Computed values

We ran r2SCAN+SOC on TlAuH2Cl8 [P-1] and found that its spin-orbit-induced spin splitting in the valence band is 0.00 meV, its linear-in-k valence-band spin-splitting parameter is 0.00 eV Å, its conduction band spin-splitting energy is 0.00 meV and its spin-splitting coefficient α for conduction electrons is 0.00 eV Å.
We ran r2SCAN+rVV10 on Ba₆PdN₂ [C2/m, no. 12] and found that its formation energy from the elements is -0.5 eV per atom.
We ran DFT-r2SCAN on Pt₁₂ZnGa₃ [P4/mmm, no. 123] and found that its average interband ε₂ between 800 and 2500 nm is 27.
We ran DFT-r2SCAN on Y₁₂Co₅In [Immm, no. 71] and found that its volume is 25 Å^3/atom.
When Ag₃Zn₂Al [Cmmm, no. 65] is calculated with DFT-r2SCAN, the average net Bader charge per Ag atom is -0.60 e, the average net Bader charge per Zn atom is 0.30 e and the average net Bader charge per Al atom is 1.18 e.
We ran DFT-r2SCAN on Sr₂CuAuAs₂ [P6̄m2, no. 187] and found that its ⟨V_Bader⟩(Sr) is 18.9 Å^3, its ⟨V_Bader⟩(Cu) is 19.3 Å^3, its ⟨V_Bader⟩(Au) is 26.9 Å^3 and its ⟨V_Bader⟩(As) is 29.1 Å^3.
We ran DFT-r2SCAN on YCuIn₃ [I4mm, no. 107] and found that its shear elastic modulus is 36.5 GPa, its E-modulus is 94.0 GPa, its Poisson's ratio is 0.29, its D_calc is 7.30 g/cm^3, its bulk modulus B is 73.6 GPa and its universal elastic anisotropy (AU) is 0.02.
We ran r2SCAN shifted to the HSE06 gap on CuZnPu₂O₈ [Cmmm, no. 65] and found that its real part of the refractive index for E ∥ a at 589 nm is 2.44, its refractive index along the b axis at 589 nm is 2.80 and its n (E ∥ c, λ = 589 nm) is 3.70.
When BaYAgSe₃ [Cmcm, no. 63] is calculated with DFT-HSE06, the computed Eg is 2.1 eV.
When La₂Ni₃PdGa₄ [P4̄m2, no. 115] is calculated with DFT-r2SCAN, the average net Bader charge per La atom is 1.53 e, the average net Bader charge per Ni atom is -0.63 e, the average net Bader charge per Pd atom is -0.83 e and the average net Bader charge per Ga atom is -0.09 e.
When Ni₄Pt₄Cu [I4/mmm, no. 139] is calculated with DFT-r2SCAN, the absorption cross section per unit volume of a small sphere in water from 400 to 700 nm is 15 μm²/μm³ and the absorption cross section per unit volume of a small sphere in water from 700 to 1350 nm is 3.3 μm²/μm³.
We ran DFT-r2SCAN on Pt₉Al₂Sn [P4/mmm, no. 123] and found that its average interband ε₂ between 800 and 2500 nm is 26.